| Formula | Case | Theory | Remark | Result |
|---|---|---|---|---|
| amorphous HfO2 film surface with an areal OH density of 6.7/nm² | trichloro(cyclopentadienyl)hafnium adsorbed on a full inhibitor layer of aniline (bound by aniline + OH* → C6H6N* + H2O; 4.2 per nm²), 1.19 nm² periodic slab model | rev-vdW-DF2//r2SCAN+rVV10 | not checked against measurements; one patch of a glass that a learned potential made | E_ads of the molecule (negative = bound) -0.54 eV |
| amorphous SiO2 film surface with an areal OH density of 4.1/nm² | reaction Mo(MeCp)(CO)2(NO) → Mo(MeCp)(CO)(NO)* + CO (Mo(MeCp)(CO)2(NO) = dicarbonyl(methylcyclopentadienyl)(nitrosyl)molybdenum) at a full inhibitor layer of bis(dimethylamino)dimethylsilane (bound by SiMe2(NMe2)2 + H* → SiC4H12N* + C2H7N; 2.1 per nm²), 1.45 nm² surface unit cell, gas-phase pressure of 10 Pa | transition-state theory on r2SCAN+rVV10 | not checked against measurements; an unconfirmed saddle; one patch of a glass that a learned potential made; the separated products may be too high; the slab has a lower form; with estimated vibrations | log10 of the site-normalized net reaction rate in s⁻¹ at 150 °C, with competing channels neglected -19.0; log10 of the site-normalized net reaction rate in s⁻¹ at 250 °C, with competing channels neglected -15.8; log10 of the site-normalized net reaction rate in s⁻¹ at 350 °C, with competing channels neglected -13.6 |
| W(110) (clean surface) | dimethylbis(methylcyclopentadienyl)hafnium adsorbed on a full inhibitor layer of bis(dimethylamino)dimethylsilane (bound by SiMe2(NMe2)2 → SiC4H12N* + C2H6N*; 1.3 per nm²), less one molecule per cell,, 1.48 nm² periodic slab model | r2SCAN+rVV10 | the inhibitors move aside, over an unknown barrier | nearest-neighbor distance from the molecule's Hf to surface W 2.83 Å; nearest-neighbor distance from the molecule's C to surface W 2.16 Å; Hf height of the precursor above the pristine layer's top heavy atom -1.0 Å; adsorbate net charge from Bader analysis -1.44 e |
| Ru(0001) precovered with one monolayer of H in threefold fcc hollows | reaction Hf(NMe2)4 → C8H23HfN4* + H* (by C-H scission; Hf(NMe2)4 = tetrakis(dimethylamido)hafnium), 1.01 nm² surface unit cell, gas-phase pressure of 10 Pa | transition-state theory on r2SCAN+rVV10 | this method missed its lab check on sticking probabilities; another reaction may be faster; assumes that the H is carried off; from a constrained structure, not a true saddle; with estimated vibrations | log10 of the site-normalized net reaction rate in s⁻¹ at 150 °C, with competing channels neglected -2.6; log10 of the site-normalized net reaction rate in s⁻¹ at 250 °C, with competing channels neglected -2.6; log10 of the site-normalized net reaction rate in s⁻¹ at 350 °C, with competing channels neglected -2.6; log10 of the site-normalized net reaction rate in s⁻¹ at 450 °C, with competing channels neglected -2.6 |
| Cu(111) (clean surface) | reaction [C2F3O2]* + Ru(tmm)(CO)3 → [C2F3O2]Ru(tmm)(CO)2* + CO (Ru(tmm)(CO)3 = tricarbonyl(trimethylenemethane)ruthenium) at a full inhibitor layer of CF3COOH (bound by CF3COOH → C2O2F3* + ½ H2; 6.1 per nm²), 1.48 nm² surface unit cell, gas-phase pressure of 10 Pa | transition-state theory on optB88-vdW//r2SCAN+rVV10 | not checked against measurements; with estimated vibrations | log10 of the desorption rate constant of the gaseous product in s⁻¹ at 250 °C 12.6 |
| bare TiN(100) slab | reaction [CH3O]* + Ru(tmm)(CO)3 → [CH3O]Ru(tmm)(CO)2* + CO (Ru(tmm)(CO)3 = tricarbonyl(trimethylenemethane)ruthenium) at a full inhibitor layer of trimethoxy(phenyl)silane (bound by SiPh(OMe)3 → SiC8H11O2* + CH3O*; 1.1 per nm²), 1.78 nm² periodic slab model | optB88-vdW//r2SCAN+rVV10 | not checked against measurements | reaction energy with the products still adsorbed, referenced to the separated reactants -0.10 eV; net reaction energy with reactants and products at infinite separation 0.55 eV |